Formula; System; Functional; Remark; Vertical CTL (+1 → +2) referenced to the VBM of a-InGaZn₄O₇ [eV]; Energy gained by relaxing the defect in charge state +2 from the geometry of charge state +1 [eV]; Mass-weighted distortion ΔQ (+2/+1) [amu^½ Å]
near-interfacial Ga_i defect in an a-Al₂O₃/a-InGaZn₄O₇ stack; in a-Al₂O₃, 0.2 Å from interface 1, nearest neighbours 4 O (q = +3) and 3 O + 2 Zn (q = +1); HSE06; "one site in one model; a metastable level; not converged with the cell's size; this method missed its lab check; includes rebonding"; 0.71; 1.17; 9.2